LiLa2FeO6 (R-3)
functional: r2SCAN meta-GGA
remark: not the ground state; doubtful
theoretical largest spacing between adjacent energy levels near the Fermi level: 1.238 eV
theoretical HOMO-LUMO energy gap ΔE_HL: 1.238 eV

trigonal sodium hexafluorozirconate (Na2ZrF6) (#162), neutral sodium-site vacancy, 27-atom supercell, referenced to the pure elements
functional: DFT-LDA
remark: doubtful: it includes the strain energy of another functional's geometry
E_f: 7.19 eV

orthorhombic SrPtNiGa2 (#67)
functional: r2SCAN meta-GGA
D(E) averaged from about 0.4 eV below to about 0.4 eV above E_F: 0.510 states/eV per atom

rhombohedral Y7RuI12 (#148), zirconium on the yttrium site (6-fold site), substitution level 1/14
functional: SevenNet-0 (machine-learned potential)
ΔE_sub: 1.82 eV

hexagonal Ca2Pd6Ge3 (#189), (10-10) surface, 18.9 Å slab
functional: DFT (PBEsol)
work function φ: 3.67 eV

monoclinic NbMoS2Se2 (#12), two-dimensional (2D) nanosheet, 1-layer-thick film
functional: HSE06+D3(BJ)
theoretical band gap E_g: 0.00 eV

tetragonal K5HBr4 (#139)
functional: DFT (PBEsol)
mean atomic volume: 33.5 Å³/atom

orthorhombic Y2PdCuAl4 (#38)
functional: r2SCAN meta-GGA
ΔH_f: -0.69 eV atom⁻¹